Calculated properties

Within LAK on r2SCAN geometries, an O atom (bonded to 3 In and 1 Zn at 1.98 to 2.16 Å) in InGaZnO<sub>4</sub> (amorphous) (quenched structure 1, no defects) (remark: such values missed their lab check; a learned potential made the glass) is found to have a ¹⁷O quadrupole coupling constant (C_Q) of -2.09 MHz.